Zr2N2Te (space group P-3m1) by HSE06 (remark: doubtful: it includes the strain energy of another functional's geometry) -> energy relative to the P63/mmc structure 7.98 meV/atom
Mn3Sn (space group Fm-3m, no. 225) by SevenNet-0 (machine-learned potential) (remark: not the ground state) -> energy relative to the P63/mmc structure 52.27 meV/atom
wurtzite zinc telluride by vdW-DF-C09 (remark: doubtful: it includes the strain energy of another functional's geometry) -> energy relative to the P63/mmc structure -193.7 meV/atom
V3Al (space group Cmcm, no. 63) by LDA (remark: doubtful: it includes the strain energy of another functional's geometry) -> energy relative to the P63/mmc structure -98.56 meV/atom
Pt2Sn3 (space group R-3c, no. 167) by MS-PBEl (remark: doubtful: it includes the strain energy of another functional's geometry) -> energy relative to the P63/mmc structure 73.46 meV/atom
CaCuAs (space group P4/nmm, no. 129) by SCAN (remark: doubtful: it includes the strain energy of another functional's geometry) -> energy relative to the P63/mmc structure 89.84 meV/atom
Ni2In (space group Fd-3m) by RPA@r²SCAN -> energy relative to the P63/mmc structure -9.89 meV/atom
rutile titania by AM05 -> energy relative to the P63/mmc structure -22.89 meV/atom
palladium monotelluride (space group P63mc, no. 186) by AM05 (remark: doubtful: it includes the strain energy of another functional's geometry) -> energy relative to the P63/mmc structure 265.9 meV/atom